SOGGA predicts that Sc2GaSb in Cmcm, no. 63 (uniaxial strain ∥ [001]: -2.4%) has a density of states within about 0.2 eV of the Fermi level of 0.518 states/eV per atom.